DFT results

| Formula | Space group | System | Functional | Volume [Å³/atom] |
|---|---|---|---|---|
| YZnPb | P6₃/mmc | -0.75% biaxial strain in the (11-20) plane | r²SCAN+rVV10+SOC | 23.3 |
| CdMg5Se6 | P3m1 | - | PET-OMat-S (machine-learned potential) | 27.5 |
| MgCd₂SnS₄ | Imm2 | - | rev-vdW-DF2 | 25.0 |
| Ag4Mg5Al | P4/mmm | - | MACE-MPA-0 (machine-learned potential) | 18.7 |